crystal	case	functional	remark	initial-state ΔBE(O 1s) vs. the O mean in the defect-free film [eV]	ΔEB(O 1s, initial state) with respect to the same site in the defect-free cell [eV]
amorphous In-Ga-O with In:Ga = 1:1	O atom (bonded to 1 In and 2 Ga; 2.47 Å from the defect) at an O vacancy (charge +2; the missing O was bonded to 1 In and 3 Ga; nearest metals Ga at 2.2 Å, Ga at 2.3 Å, Ga at 2.3 Å, In at 2.7 Å and Ga at 3.0 Å)	r2SCAN	not checked against measurements; a learned potential made the glass; without the cell's charged background, about 0.2 eV higher per unit of positive charge; with the core hole its sign may differ	0.03	0.51
amorphous In-Zn oxide (In:Zn = 1:5)	O atom (bonded to 3 In and 1 Zn; to 2 In and 1 Zn without the defect; 2.89 Å from the defect) at interstitial H (charge +1; as a hydroxyl; nearest metals Zn at 2.4 Å, Zn at 2.4 Å, Zn at 2.5 Å, In at 2.7 Å and Zn at 2.7 Å)	r2SCAN	not checked against measurements; a learned potential made the glass; without the cell's charged background, about 0.2 eV higher per unit of positive charge; with the core hole its sign may differ	-0.05	0.35
amorphous InGaZnO4 of low density (4.75 g/cm³)	O atom (of a hydroxyl; neighbours Ga at 1.91 Å (which has 4 O), Zn at 1.93 Å (3 O); H at 0.994 Å; 0.99 Å from the defect) at two interstitial H from a split H2 (charge 0; as one H on metal and a hydroxyl; the metals nearest to either H are Zn at 1.6 Å, Ga at 2.5 Å, Zn at 2.5 Å, Ga at 3.2 Å and In at 3.7 Å)	r2SCAN	not checked against measurements; a learned potential made the glass; with the core hole its sign may differ	1.04	0.96
amorphous In-Zn-O with In:Zn = 5:1	O atom (bonded to 3 In and 1 Zn; 2.74 Å from the defect) at an O vacancy holding one H (charge +1; as H on metal; the missing O was bonded to 3 In; nearest metals In at 1.9 Å, In at 2.0 Å, In at 2.1 Å, In at 3.6 Å and In at 3.7 Å)	r2SCAN	not checked against measurements; a learned potential made the glass; without the cell's charged background, about 0.2 eV higher per unit of positive charge; with the core hole its sign may differ	0.14	0.30
a-In–Ga–Zn–O with cation ratio In:Ga:Zn = 2:1:2	O atom (bonded to 1 In, 1 Ga and 2 Zn; 3.72 Å from the defect) at interstitial H (charge +1; as a hydroxyl; nearest metals Zn at 2.3 Å, Ga at 2.5 Å, Zn at 2.5 Å, In at 2.7 Å and Ga at 2.9 Å)	r2SCAN	not checked against measurements; a learned potential made the glass; without the cell's charged background, about 0.2 eV higher per unit of positive charge; with the core hole its sign may differ	0.42	-0.03
a-In–Ga–Zn–O with cation ratio In:Ga:Zn = 3:1:1	O atom (bonded to 2 In and 1 Ga; 2.67 Å from the defect) at an O vacancy with one H 2.9 Å away (charge -1; as H on metal; the missing O was bonded to 2 In, 1 Ga and 1 Zn; the metals nearest to the vacant site are Ga at 1.4 Å, In at 2.0 Å, In at 2.2 Å, Zn at 2.4 Å and Ga at 3.2 Å)	r2SCAN	not checked against measurements; a learned potential made the glass; the structure isn't a minimum in HSE06; it may ionize in a larger cell; metals trap two of the electrons, and in HSE06 such forms are almost never as stable as charge +1; without the cell's charged background, about 0.2 eV higher per unit of positive charge; with the core hole its sign may differ	-0.44	-0.11
amorphous Ga-Zn oxide (Ga:Zn = 1:1)	O atom (bonded to 1 Ga and 2 Zn; 3.89 Å from the defect) at interstitial H (charge +1; as a hydroxyl; nearest metals Zn at 2.3 Å, Zn at 2.3 Å, Ga at 2.4 Å, Zn at 2.5 Å and Ga at 3.0 Å)	r2SCAN	not checked against measurements; a learned potential made the glass; without the cell's charged background, about 0.2 eV higher per unit of positive charge; with the core hole its sign may differ	-0.28	0.11
a-In–Ga–Zn–O with cation ratio In:Ga:Zn = 1:1:2	O atom (bonded to 2 Ga and 1 Zn; 1.76 Å from the defect) at interstitial H (charge +1; as a hydroxyl; nearest metals Zn at 2.4 Å, Zn at 2.6 Å, Ga at 2.6 Å, In at 2.8 Å and Ga at 2.8 Å)	r2SCAN	not checked against measurements; a learned potential made the glass; without the cell's charged background, about 0.2 eV higher per unit of positive charge; with the core hole its sign may differ	0.68	0.53
amorphous Ga-Zn-O with Ga:Zn = 5:1	O atom (bonded to 3 Ga; 3.83 Å from the defect) at an O vacancy with two H 2.7 and 4.2 Å away (charge +2; as one H on metal and a hydroxyl; the missing O was bonded to 3 Ga; the metals nearest to the vacant site are Ga at 2.0 Å, Ga at 2.1 Å, Ga at 2.4 Å, Ga at 2.8 Å and Ga at 3.4 Å)	r2SCAN	not checked against measurements; a learned potential made the glass; without the cell's charged background, about 0.2 eV higher per unit of positive charge; with the core hole its sign may differ	0.54	0.06
amorphous In-Ga-Zn oxide (In:Ga:Zn = 3:2:1)	O atom (bonded to 1 In, 2 Ga and 1 Zn; 2.88 Å from the defect) at an O vacancy with two H 2.1 and 4.1 Å away (charge +2; as one H on metal and a hydroxyl; the missing O was bonded to 1 In and 2 Ga; the metals nearest to the vacant site are Ga at 2.4 Å, In at 2.5 Å, Ga at 2.6 Å, In at 3.2 Å and In at 3.3 Å)	r2SCAN	not checked against measurements; a learned potential made the glass; without the cell's charged background, about 0.2 eV higher per unit of positive charge; with the core hole its sign may differ	0.74	0.10
non-crystalline In2O3	O atom (bonded to 4 In; 3.95 Å from the defect) at interstitial H (charge +1; as a hydroxyl; nearest metals In at 2.4 Å, In at 2.7 Å, In at 2.8 Å, In at 2.9 Å and In at 3.7 Å)	r2SCAN	not checked against measurements; a learned potential made the glass; without the cell's charged background, about 0.2 eV higher per unit of positive charge; with the core hole its sign may differ	-0.57	0.06
a-In–Ga–Zn–O with cation ratio In:Ga:Zn = 2:3:1	O atom (neighbours Ga at 1.82 Å (which has 4 O), Ga at 1.88 Å (4 O), In at 2.23 Å (6 O); 1.76 Å from the defect) at an O vacancy (charge +2; the missing O was bonded to 1 In and 2 Ga; nearest metals Ga at 1.9 Å, Ga at 2.3 Å, In at 2.5 Å, In at 3.0 Å and Ga at 3.2 Å)	r2SCAN	not checked against measurements; a learned potential made the glass; without the cell's charged background, about 0.2 eV higher per unit of positive charge; with the core hole its sign may differ	0.82	0.96
amorphous In-Ga oxide (In:Ga = 1:5)	O atom (bonded to 1 In and 2 Ga; 3.74 Å from the defect) at an O vacancy holding two H (charge 0; as two H on metals; the missing O was bonded to 3 Ga; nearest metals Ga at 1.9 Å, Ga at 2.0 Å, Ga at 2.1 Å, Ga at 3.7 Å and Ga at 3.9 Å)	r2SCAN	not checked against measurements; a learned potential made the glass; with the core hole its sign may differ	-0.36	0.11
amorphous In-Zn-O with In:Zn = 1:1	O atom (bonded to 3 In and 1 Zn; 3.73 Å from the defect) at interstitial H (charge -1; as a hydroxyl; nearest metals In at 2.5 Å, In at 2.7 Å, In at 2.8 Å, In at 2.8 Å and In at 3.1 Å)	r2SCAN	not checked against measurements; a learned potential made the glass; it may ionize in a larger cell; metals trap two of the electrons, and in HSE06 such forms are almost never as stable as charge +1; without the cell's charged background, about 0.2 eV higher per unit of positive charge; with the core hole its sign may differ	0.07	0.00
amorphous In-Zn-O with In:Zn = 2:1	O atom (bonded to 3 In and 1 Zn; 2.66 Å from the defect) at an O vacancy holding one H (charge +1; as H on metal; the missing O was bonded to 4 In; nearest metals In at 1.9 Å, In at 2.1 Å, In at 2.4 Å, In at 2.6 Å and In at 3.3 Å)	r2SCAN	not checked against measurements; a learned potential made the glass; without the cell's charged background, about 0.2 eV higher per unit of positive charge; with the core hole its sign may differ	-0.12	0.03
non-crystalline Ga2O3	O atom (bonded to 3 Ga; 3.18 Å from the defect) at an O vacancy with one H 2.9 Å away (charge -1; as H on metal; the missing O was bonded to 3 Ga; the metals nearest to the vacant site are Ga at 1.3 Å, Ga at 1.6 Å, Ga at 2.6 Å, Ga at 3.5 Å and Ga at 3.5 Å)	r2SCAN	not checked against measurements; a learned potential made the glass; metals trap two of the electrons; without the cell's charged background, about 0.2 eV higher per unit of positive charge; with the core hole its sign may differ	-0.33	-0.20
a-In–Ga–Zn–O with cation ratio In:Ga:Zn = 2:1:3	O atom (bonded to 1 In and 3 Zn; 3.41 Å from the defect) at an O vacancy (charge +2; the missing O was bonded to 2 In and 1 Zn; nearest metals Zn at 2.1 Å, In at 2.4 Å, In at 2.8 Å, Zn at 3.1 Å and Zn at 3.1 Å)	r2SCAN	not checked against measurements; a learned potential made the glass; includes a lasting rearrangement of the glass; without the cell's charged background, about 0.2 eV higher per unit of positive charge; with the core hole its sign may differ	-0.04	0.07
amorphous In-Ga-O with In:Ga = 1:2	O atom (bonded to 2 In and 1 Ga; 3.98 Å from the defect) at an O vacancy holding one H (charge +1; as H on metal; the missing O was bonded to 2 In and 2 Ga; nearest metals Ga at 1.9 Å, In at 2.1 Å, In at 2.3 Å, Ga at 2.5 Å and Ga at 3.7 Å)	r2SCAN	not checked against measurements; a learned potential made the glass; the structure isn't a minimum in HSE06; without the cell's charged background, about 0.2 eV higher per unit of positive charge; with the core hole its sign may differ	-0.48	-0.15
a-In–Ga–Zn–O with cation ratio In:Ga:Zn = 5:1:6	O atom (bonded to 1 In, 1 Ga and 2 Zn; 3.65 Å from the defect) at interstitial H (charge +1; as a hydroxyl; nearest metals Zn at 2.4 Å, Zn at 2.4 Å, In at 2.6 Å, Ga at 2.7 Å and In at 2.9 Å)	r2SCAN	not checked against measurements; a learned potential made the glass; without the cell's charged background, about 0.2 eV higher per unit of positive charge; with the core hole its sign may differ	0.05	0.05
amorphous Ga-Zn-O with Ga:Zn = 2:1	O atom (bonded to 2 Ga and 1 Zn; 2.72 Å from the defect) at an O vacancy holding two H (charge +2; as one H on metal and a hydroxyl; the missing O was bonded to 2 Ga and 2 Zn; nearest metals Ga at 1.7 Å, Ga at 2.3 Å, Zn at 2.4 Å, Zn at 2.5 Å and Ga at 3.5 Å)	r2SCAN	not checked against measurements; a learned potential made the glass; without the cell's charged background, about 0.2 eV higher per unit of positive charge; with the core hole its sign may differ	0.01	-0.02
a-In–Ga–Zn–O with cation ratio In:Ga:Zn = 1:4:1	O atom (bonded to 2 Ga and 1 Zn; 3.98 Å from the defect) at interstitial H (charge -1; as a hydroxyl; nearest metals Zn at 2.3 Å, Ga at 2.3 Å, In at 2.5 Å, Ga at 2.8 Å and Ga at 3.0 Å)	r2SCAN	not checked against measurements; a learned potential made the glass; metals trap two of the electrons, and in HSE06 such forms are almost never as stable as charge +1; without the cell's charged background, about 0.2 eV higher per unit of positive charge; with the core hole its sign may differ	-0.15	-0.16
amorphous In-Ga-O with In:Ga = 2:1	O atom (bonded to 3 In and 1 Ga; 3.65 Å from the defect) at an O vacancy holding one H (charge +1; as H on metal; the missing O was bonded to 4 In; nearest metals In at 2.0 Å, In at 2.3 Å, In at 2.4 Å, In at 2.5 Å and In at 3.3 Å)	r2SCAN	not checked against measurements; a learned potential made the glass; includes a lasting rearrangement of the glass; without the cell's charged background, about 0.2 eV higher per unit of positive charge; with the core hole its sign may differ	0.05	0.01
amorphous In-Ga-O with In:Ga = 3:1	O atom (bonded to 4 In; 3.54 Å from the defect) at interstitial H (charge -1; as a hydroxyl; nearest metals In at 2.6 Å, In at 2.6 Å, In at 2.9 Å, In at 3.2 Å and In at 3.5 Å)	r2SCAN	not checked against measurements; a learned potential made the glass; metals trap two of the electrons, and in HSE06 such forms are almost never as stable as charge +1; without the cell's charged background, about 0.2 eV higher per unit of positive charge; with the core hole its sign may differ	0.40	0.27
amorphous Ga-Zn-O with Ga:Zn = 1:5	O atom (bonded to 1 Ga and 3 Zn; 3.39 Å from the defect) at interstitial H (charge -1; as a hydroxyl; nearest metals Zn at 2.2 Å, Zn at 2.3 Å, Zn at 2.3 Å, Zn at 2.4 Å and Zn at 2.5 Å)	r2SCAN	not checked against measurements; a learned potential made the glass; it may ionize in a larger cell; metals trap two of the electrons, and in HSE06 such forms are almost never as stable as charge +1; without the cell's charged background, about 0.2 eV higher per unit of positive charge; with the core hole its sign may differ	0.19	-0.06
amorphous In-Zn-O with In:Zn = 1:3	O atom (bonded to 1 In and 3 Zn; 3.73 Å from the defect) at an O vacancy with one H 3.4 Å away (charge -1; as H on metal; the missing O was bonded to 4 Zn; the metals nearest to the vacant site are In at 1.8 Å, Zn at 1.9 Å, Zn at 1.9 Å, Zn at 2.7 Å and Zn at 3.1 Å)	r2SCAN	not checked against measurements; a learned potential made the glass; it may ionize in a larger cell; metals trap two of the electrons, and in HSE06 such forms are almost never as stable as charge +1; without the cell's charged background, about 0.2 eV higher per unit of positive charge; with the core hole its sign may differ	-0.26	-0.13
a-In–Ga–Zn–O with cation ratio In:Ga:Zn = 1:2:1	O atom (bonded to 1 In, 1 Ga and 1 Zn; 3.85 Å from the defect) at interstitial H (charge +1; as a hydroxyl; nearest metals Ga at 2.5 Å, Zn at 2.5 Å, Zn at 2.6 Å, In at 2.8 Å and Ga at 3.0 Å)	r2SCAN	not checked against measurements; a learned potential made the glass; without the cell's charged background, about 0.2 eV higher per unit of positive charge; with the core hole its sign may differ	-0.26	-0.15
amorphous In-Ga-Zn oxide (In:Ga:Zn = 3:1:2)	O atom (bonded to 2 In and 2 Zn; to 3 In and 1 Zn without the defect; 2.53 Å from the defect) at an O vacancy with one H 3.3 Å away (charge -1; as H on metal; the missing O was bonded to 3 In and 1 Zn; the metals nearest to the vacant site are In at 1.7 Å, In at 2.1 Å, In at 2.5 Å, In at 2.7 Å and Zn at 3.7 Å)	r2SCAN	not checked against measurements; a learned potential made the glass; it may ionize in a larger cell; metals trap two of the electrons, and in HSE06 such forms are almost never as stable as charge +1; without the cell's charged background, about 0.2 eV higher per unit of positive charge; with the core hole its sign may differ	-0.55	-0.01
amorphous In-Ga-Zn oxide (In:Ga:Zn = 4:1:1)	O atom (bonded to 2 In, 1 Ga and 1 Zn; 3.95 Å from the defect) at interstitial H (charge +1; as a hydroxyl; nearest metals In at 2.6 Å, In at 2.7 Å, In at 2.7 Å, In at 3.0 Å and In at 3.1 Å)	r2SCAN	not checked against measurements; a learned potential made the glass; without the cell's charged background, about 0.2 eV higher per unit of positive charge; with the core hole its sign may differ	0.14	0.18
amorphous Ga-Zn oxide (Ga:Zn = 1:2)	O atom (bonded to 3 Ga and 1 Zn; 3.72 Å from the defect) at interstitial H (charge +1; as a hydroxyl; nearest metals Ga at 2.4 Å, Zn at 2.4 Å, Zn at 2.5 Å, Zn at 2.9 Å and Zn at 3.0 Å)	r2SCAN	not checked against measurements; a learned potential made the glass; includes a lasting rearrangement of the glass; without the cell's charged background, about 0.2 eV higher per unit of positive charge; with the core hole its sign may differ	1.03	0.24
amorphous In-Zn-O with In:Zn = 1:2	O atom (bonded to 1 In and 3 Zn; 3.31 Å from the defect) at interstitial H (charge +1; as a hydroxyl; nearest metals Zn at 2.2 Å, In at 2.5 Å, In at 2.7 Å, Zn at 2.8 Å and Zn at 2.9 Å)	r2SCAN	not checked against measurements; a learned potential made the glass; without the cell's charged background, about 0.2 eV higher per unit of positive charge; with the core hole its sign may differ	0.07	-0.03
a-In–Ga–Zn–O with cation ratio In:Ga:Zn = 1:1:4	O atom (bonded to 2 In and 2 Zn; 3.00 Å from the defect) (the higher in shift of 2 such) at an O vacancy holding one H (charge +1; as H on metal; the missing O was bonded to 2 In and 2 Zn; nearest metals In at 1.9 Å, Zn at 2.0 Å, Zn at 2.2 Å, In at 3.0 Å and Ga at 3.0 Å)	r2SCAN	not checked against measurements; a learned potential made the glass; without the cell's charged background, about 0.2 eV higher per unit of positive charge; with the core hole its sign may differ	0.01	0.23